Computed values

According to DFT (PBEsol), a neutral Mg_i center in ordered MgS0.5Te0.5 in P3m1 (32-atom cell) (remark: doubtful) has a net spin magnetization integrated over the cell of 0.222 Bohr magnetons and a largest on-site spin moment of 0.054 Bohr magnetons.
According to hybrid DFT (HSE06), the (11-20) surface of CuLiClBr in P3m1 (5.8 Å film) has a calculated energy gap of 4.19 eV.
According to DFT (r2SCAN), As substituting for S in Al2CS in R3m (25% As) has a calculated width of the largest electronic gap close to EF of 1.366 eV and a calculated energy gap between occupied and unoccupied states of 0.000 eV.
At the PET-OMat-S (machine-learned potential) level, Ga6Al5InAs3Sb9 in Cm shows a Hill shear modulus of 29.02 GPa, a Young's modulus (Voigt–Reuss–Hill average) of 72.46 GPa, a frequency of the highest optical mode at Γ in the computed cell of 316.5 cm⁻¹, a mixing energy relative to Ga2Al2AsSb3 and Ga2In2AsSb3 in the R3m structure of -3.263 meV/atom, a Poisson's ratio from the Hill-averaged bulk and shear moduli of 0.248 and a Vickers hardness HV from an empirical formula of 4.382 GPa.
According to DFT (PBE), the (110) surface of NiPtFe2 in Pmmm (4.2 Å film) has a mean density of states in a window of roughly ±0.2 eV centred on EF of 1.085 states/eV per atom, a spin polarisation of the electronic states near the Fermi level of -63.11 % and a largest on-site spin moment of 3.019 Bohr magnetons.
At the DFT (PBE) level, FeBi2LaO6 in R3 shows a largest on-site spin moment of 4.122 Bohr magnetons.
According to DFT (LDA), the (11-20) surface of W2NbCN2 in P-6m2 (5.8 Å film) has an avg. NN distance rNN of 2.079 Å, a separation of the film's two opposite outermost atomic planes of 4.199 Å and a shortest interatomic distance of 2.019 Å.
According to DFT (PBEsol), the (001) surface of tetragonal ZnP2 (18.4 Å film) has an ionization energy of 5.00 eV.